First-principles data

Formula & Symmetry & Case & Theory & Result \\
\hline
LiCuHgI4 & P222, no. 16 & - & DFT (PBEsol) & E_form -0.85 eV per atom \\
LaLuGeI2 & - & ultrathin sheet, +1.2% biaxial strain in its plane & DFT (PBEsol) & mh* (harmonic average over directions) 0.430 m_e; strain energy per atom 2.146 meV/atom; mean normal membrane stress (tension positive) 0.936 N/m \\
low quartz (silica) & - & -1.2% biaxial strain in the (10-10) plane & rigid-ion Morse (force field) & strain energy per atom 1.177 meV/atom; direction-averaged in-plane stress σip (positive for tension) -1.262 GPa \\
In2Ga2AlP5 & R3m, no. 160 & - & GFN1-xTB (tight binding) & V/N 23.5 Å³/atom \\